Calculated properties

| compound | system | method | remark | result |
|---|---|---|---|---|
| indium zinc oxide (amorphous, 1 In per 5 Zn) | O atom (bonded to 1 In and 3 Zn; 3.05 Å from the defect) at interstitial H (charge -1; as a hydroxyl; nearest metals Zn at 2.4 Å, Zn at 2.4 Å, Zn at 2.6 Å, Zn at 2.8 Å and In at 2.9 Å) | r2SCAN | such values missed their lab check; a learned potential made the glass; it may ionize in a larger cell; metals trap two of the electrons, and in HSE06 such forms are almost never as stable as charge +1 | C_Q (e²qQ/h) of ¹⁷O -3.47 MHz; asymmetry parameter η of the electric field gradient tensor 0.80 |
| indium gallium oxide (amorphous, 2 In per 1 Ga) | O atom (bonded to 3 In and 1 Ga; 2.70 Å from the defect) at an O vacancy holding one H (charge +1; as H on metal; the missing O was bonded to 1 In and 2 Ga; nearest metals Ga at 1.8 Å, Ga at 2.0 Å, In at 2.6 Å, In at 3.3 Å and In at 3.3 Å) | r2SCAN | such values missed their lab check; a learned potential made the glass | C_Q (e²qQ/h) of ¹⁷O -1.65 MHz; asymmetry parameter η of the electric field gradient tensor 0.53 |
| indium gallium oxide (amorphous, 1 In per 1 Ga) | O atom (bonded to 1 In and 2 Ga; 3.41 Å from the defect) at an O vacancy with one H 2.1 Å away (charge -1; as H on metal; the missing O was bonded to 1 In and 2 Ga; the metals nearest to the vacant site are Ga at 1.4 Å, In at 1.7 Å, Ga at 2.5 Å, Ga at 3.4 Å and Ga at 3.4 Å) | HSE06 on r2SCAN geometries | such values missed their lab check; a learned potential made the glass; the structure isn't a minimum in HSE06; metals trap two of the electrons, and in HSE06 such forms are almost never as stable as charge +1 | C_Q (e²qQ/h) of ¹⁷O 3.07 MHz |
| amorphous In-Ga-Zn oxide (In:Ga:Zn = 2:3:1) | O atom (bonded to 1 In, 1 Ga and 2 Zn; 3.31 Å from the defect) at interstitial H (charge +1; as a hydroxyl; nearest metals Ga at 2.6 Å, Zn at 2.6 Å, In at 2.7 Å, In at 2.7 Å and In at 2.7 Å) | LAK on r2SCAN geometries | such values missed their lab check; a learned potential made the glass; the structure isn't a minimum in HSE06; includes a lasting rearrangement of the glass | C_Q (e²qQ/h) of ¹⁷O -4.23 MHz |
| amorphous Ga-Zn oxide (Ga:Zn = 5:1) | O atom (bonded to 1 Ga and 2 Zn; 3.21 Å from the defect) at an O vacancy (charge 0; the missing O was bonded to 3 Ga; nearest metals Ga at 1.5 Å, Ga at 1.8 Å, Ga at 2.4 Å, Zn at 3.2 Å and Ga at 3.5 Å) | LAK on r2SCAN geometries | such values missed their lab check; a learned potential made the glass | C_Q (e²qQ/h) of ¹⁷O 5.53 MHz |
| non-crystalline In–Ga–Zn oxide with [In]:[Ga]:[Zn] = 1:2:1 | O atom (bonded to 1 In and 2 Ga; 3.18 Å from the defect) at an O vacancy with one H 2.4 Å away (charge -1; as H on metal; the missing O was bonded to 3 Ga; the metals nearest to the vacant site are Ga at 1.4 Å, Zn at 2.0 Å, Ga at 2.3 Å, Zn at 3.0 Å and Ga at 3.2 Å) | r2SCAN | such values missed their lab check; a learned potential made the glass; metals trap two of the electrons, and in HSE06 such forms are almost never as stable as charge +1 | C_Q (e²qQ/h) of ¹⁷O 3.50 MHz; asymmetry parameter η of the electric field gradient tensor 0.70 |
| indium zinc oxide (amorphous, 1 In per 1 Zn) | O atom (bonded to 4 In; 3.75 Å from the defect) at an O vacancy (charge 0; the missing O was bonded to 2 In and 2 Zn; nearest metals Zn at 1.7 Å, In at 1.8 Å, In at 2.1 Å, Zn at 2.3 Å and Zn at 3.0 Å) | LAK on r2SCAN geometries | such values missed their lab check; a learned potential made the glass | C_Q (e²qQ/h) of ¹⁷O 1.90 MHz |
| indium zinc oxide (amorphous, 1 In per 3 Zn) | O atom (bonded to 1 In and 3 Zn; 2.90 Å from the defect) at interstitial H (charge +1; as a hydroxyl; nearest metals Zn at 2.4 Å, Zn at 2.5 Å, Zn at 2.7 Å, In at 2.8 Å and Zn at 3.0 Å) | LAK on r2SCAN geometries | such values missed their lab check; a learned potential made the glass | C_Q (e²qQ/h) of ¹⁷O 1.90 MHz |